Computed values

1. Co3FeNi2 (P3m1, No. 156): EAM (force field) volume per atom 11.1 A^3/atom
2. T′-lanthanum copper oxide, Se(O) defect (4-fold site), sublattice concentration 1/20: MACE-MPA-0 (machine-learned potential) ΔE_sub 4.91 eV
3. ZrS (P4/nmm), Ir substituting for Zr, 1 in 16: HSE06 (remark: doubtful: the cells may differ in a second way, such as a distortion that only some of them made, so their differences needn't come from the stated change) density of states N(E) averaged over approximately EF ± 0.4 eV 0.394 states/eV per atom
4. Ge2Si2Sn(100) slab (C2/m, No. 12), H-capped slab of thickness 10.1 Å: HSE03 calculated VBM–CBM gap 1.20 eV
5. Au10BiZn2 (P-1, No. 2), Al(Zn) defect (site 1 of 2), sublattice concentration 1/4: PBEsol density of states N(E) averaged over approximately EF ± 0.4 eV 0.332 states/eV per atom
6. Ga3Y4Zn (Pmm2, No. 25): HSE12 density of states N(E) averaged over approximately EF ± 0.4 eV 0.530 states/eV per atom
7. CaMnOS (Cmc21), (100) surface, 9.4 Å film: r2SCAN+rVV10 (remark: not the ground state) maximum local spin moment 4.100 μ_B
8. FeHf4Si(101) slab (P4/mcc, No. 124), 8.2 Å slab: mBEEF density of states N(E) averaged over approximately EF ± 0.2 eV 1.016 states/eV per atom
9. Cd6SnO8 (Fm-3m), neutral O vacancy (6-fold site), 30-atom cell: HSE06 calculated maximum bandgap in the neighbourhood of the Fermi energy 0.266 eV, calculated energy gap between occupied and unoccupied states 0.266 eV
10. CuAuO2 (I4122), Cd substituting for Au, 1 in 8: r2SCAN ΔE_sub -2.05 eV
11. V6WMo (Amm2), neutral Mo vacancy, 32-atom cell, from the pure elements: optB88-vdW (remark: doubtful: it includes the strain energy of another functional's geometry) defect formation energy 3.21 eV
12. BrF2K3 (Immm, No. 71): rev-vdW-DF2 (remark: doubtful) hole eff. mass (directional harmonic avg.) 1.536 m₀
13. AlBa (R-3m, No. 166), Tl(Al) defect, sublattice concentration 1/14: r2SCAN ΔE_sub -0.15 eV
14. lead monoselenide (PbSe) (P6_3/mmc, No. 194), (10-10) surface plane, 10.9 Å slab: HSE12+SOC calculated lowest direct bandgap 0.551 eV; vs experimental value: bulk PbSe (rocksalt, Fm-3m): smallest direct gap 0.29 eV (300 K)
15. In3Pd2 (P-3m1, No. 164): optB88-vdW (remark: doubtful) density of states N(E) averaged over approximately EF ± 0.4 eV 0.336 states/eV per atom
16. Cd5Se3Te2 (Cm, No. 8), As(Te) defect (site 1 of 2), sublattice concentration 1/6: r2SCAN lattice parameter a 7.637 Å, b lattice parameter 4.424 Å, c lattice constant 18.41 Å, ⟨d⟩ from the doped site to its 4 NNs 2.588 Å, ΔV/V (per-atom volumes) -1.641 %